Simulation summary

At the LDA level, a (100)-oriented TiCuGeSi surface (space group #129) (10.8 Å thin film) shows a work function Φ of 4.7 eV.
According to PET-OMat-S (machine-learned potential), Sc4RhCu2Ga (space group R-3m) has an elastic modulus C44 of 38.36 GPa, a Hill-averaged Poisson ratio of 0.312, a polycrystalline longitudinal sound velocity of 5.124 km/s, a transverse sound velocity vt of the polycrystalline aggregate of 2.676 km/s and a Debye temperature ΘD from the average sound velocity of 342.6 K.
At the HISS level, a (100)-oriented slab of W2RuNi (thickness ≈ 8 Å, indexed as {110} in the underlying tetragonal cell, Ir substituted for the outermost Ni) shows a work function Φ of 5.0 eV.
According to PBEsol, a (100)-oriented PtIn5 surface (space group #140) (7.0 Å thin film) has an E_surf of 0.6 J/m2.
At the PET-OMAD-S (machine-learned potential) level, Ti2TaAl3 (space group #65) shows a formation energy of -0.4 eV/atom.
At the PBEsol level, a (010)-oriented ScZrZn3 surface (space group #63) (12.7 Å thin film) shows a work function Φ of 3.1 eV.
At the HSE06 level, the point defect I_Te in CuAlSTe (space group #9) (1/10 substitution) (remark: doubtful: it includes the strain energy of another functional's geometry) shows a ΔE_sub of 2.1 eV.
At the rev-vdW-DF2 level, a (101)-oriented WRh2 surface (space group #141) (7.6 Å thin film) shows a density of states N(E) averaged over approximately EF ± 0.2 eV of 0.899 states/eV per atom.